DFT results

crystal & case & method & remark & result \\
\hline
amorphous In-Ga oxide (In:Ga = 1:1) & O atom (bonded to 1 In and 2 Ga; 2.87 Å from the defect) at an O vacancy (charge 0; the missing O was bonded to 1 In and 3 Ga; nearest metals In at 1.5 Å, Ga at 1.6 Å, Ga at 2.7 Å, Ga at 2.7 Å and Ga at 3.1 Å) & LAK on r²SCAN geometries & such values missed their lab check; a learned potential made the glass; includes a lasting rearrangement of the glass & quadrupole coupling C_Q of ¹⁷O 4.54 MHz \\
amorphous mixed oxide of indium, gallium and zinc in the atomic proportions 5:1:6 & O atom (neighbours Zn at 1.98 Å (which has 4 O), In at 2.07 Å (4 O), Zn at 2.09 Å (4 O), Zn at 2.13 Å (4 O); 2.54 Å from the defect) at an O vacancy (charge +2; the missing O was bonded to 2 In and 2 Zn; nearest metals In at 2.5 Å, Zn at 2.6 Å, Zn at 2.6 Å, Zn at 2.6 Å and In at 2.7 Å) & DFT (r2SCAN) & such values missed their lab check; a learned potential made the glass & quadrupole coupling C_Q of ¹⁷O -3.55 MHz; field-gradient asymmetry η 0.54 \\
amorphous mixed oxide of indium, gallium and zinc in the atomic proportions 1:3:2 & O atom (bonded to 2 Ga and 1 Zn; 3.71 Å from the defect) at interstitial H (charge -1; as H on metal; nearest metals Zn at 1.6 Å, Ga at 1.8 Å, Zn at 2.8 Å, Zn at 2.9 Å and Ga at 2.9 Å) & LAK on r²SCAN geometries & such values missed their lab check; a learned potential made the glass; usually not the lowest form at this charge & quadrupole coupling C_Q of ¹⁷O 5.53 MHz \\
amorphous mixed oxide of indium, gallium and zinc in the atomic proportions 3:1:2 & O atom (bonded to 2 In and 2 Zn; 3.02 Å from the defect) at an O vacancy (charge 0; the missing O was bonded to 3 In and 1 Zn; nearest metals Zn at 1.5 Å, In at 2.0 Å, In at 2.4 Å, In at 2.7 Å and In at 3.4 Å) & DFT (r2SCAN) & such values missed their lab check; a learned potential made the glass; includes a lasting rearrangement of the glass & quadrupole coupling C_Q of ¹⁷O 4.81 MHz; field-gradient asymmetry η 0.08 \\